Crystal & System & Functional & Remark & Result \\
\hline
β-Si₃N₄(0001) with a mixed termination of 6.0 NH₂ nm⁻² and 6.0 NH nm⁻² & etch step (*N)2(*NH)SiCl + HF(g) + H2O(g) → (*N)2(*NH)SiF + HCl(g) + H2O(g) (HF replacing Cl, with H2O as the proton's relay), 1.50 nm² cell & RPBE//r2SCAN+rVV10 & not checked against measurements & pre-reaction coadsorption energy of the two molecules (negative values indicate binding) -0.62 eV \\
α-cristobalite SiO2(101) with 4.9 Si-CH3 per nm² & etch step (*O)3Si(CH3) + HF(g) + NH3(g) → (*O)3SiF + CH4(g) + NH3(g) (HF replacing CH3, with NH3 as the proton's relay), 1.63 nm² cell & HSE06-D3(BJ)//r2SCAN+rVV10 with a CCSD(T) cluster correction & not checked against measurements & pre-reaction coadsorption energy of the two molecules (negative values indicate binding) -0.81 eV; ΔE (separated reactants → separated products) -1.61 eV; reaction energy from separated reactants to adsorbed products -2.01 eV; total desorption energy of the two gaseous products 0.40 eV \\